{"compound": "Hf3TeSe5", "space_group": "#157", "method": "r2SCAN+rVV10", "formation energy from the elements [eV atom⁻¹]": -1.44}
{"compound": "Li5IO6", "space_group": "#12", "method": "DFT-PBE", "formation energy from the elements [eV atom⁻¹]": -1.53, "measured": "Li5IO6 (phase not stated): formation enthalpy -2044 kJ/mol (298 K)"}